Calculated properties

r2SCAN meta-GGA gives Cu₂MgCr₄S₈ in R3̄m, rhombohedral an electron density of states mass of 1.1 m_e, an effective density of conduction states at 300 K of 2.7e+19 per cm³, a distance to the next conduction band of its spin of 0.54 eV, a distance to the conduction bottom of the other spin of 0.28 eV, a hole mass of 2.5 m_e and a hole density of states mass of 3.3 m_e.
r2SCAN meta-GGA predicts that La₄Ag₃Au₂ in P3̄m1, trigonal has a width of hyperbolic range of 0.00 eV and a mean interband ε2 from 800 to 2500 nm of 40.
r2SCAN meta-GGA predicts that TaNb₄Zn in P4/mmm, tetragonal has a reflectance (450 nm) of 54 %, a reflectance (550 nm) of 60 %, a reflectance (633 nm) of 61 % and a reflectance (650 nm) of 62 %.
r2SCAN meta-GGA gives Co₂Ni₂Pt in C2/m, monoclinic a shear modulus of 90.7 GPa, a Young's modulus of 239 GPa, a Poisson ratio of 0.32, a density of 12.2 g/cm³, a hydrostatic bulk modulus of 214 GPa and a universal anisotropy index of 1.2.